DFT results

Calculations on cleavage on the (110) plane of Cu (Fm-3m) (cut between atomic planes 1.26 Å apart) with r²SCAN (remark: not checked against measurements) yield a relaxed work of separation W_sep in the 1×1 surface cell (both surfaces combined) of 3.66 J m-2, an ideal work of separation W_sep to create two unrelaxed surfaces of 3.77 J m-2, a σ_max of the rigid traction–separation curve of 22.5 GPa, a displacement jump at peak traction of 0.56 Å and an unrelaxed cleavage energy per broken bond of 0.35 eV.